Calculated properties

At the r2SCAN+U level, monoclinic Br₅LiNpTl (space group C2/c) shows a field gradient Vzz (Li) of 0.026 ×10²¹ V/m², a field gradient's asymmetry (Li) of 0.40, a quadrupole coupling size (Li) of 0.025 MHz, a highest NQR line (Li) of 0.013 MHz, a field gradient Vzz (Tl) of 14.1 ×10²¹ V/m² and a field gradient's asymmetry (Tl) of 0.25.